Task: estimate the AM05 result for Li6YLuAs4 (lithium yttrium lutetium arsenide) in C2/m (remark: doubtful: it includes the strain energy of another functional's geometry).
Answer: formation energy -0.96 eV/atom

Q: What does MS1 give for LuCuS2 (lutetium copper sulfide) in P-42_1m?
A: The formation energy is -1.34 eV/atom.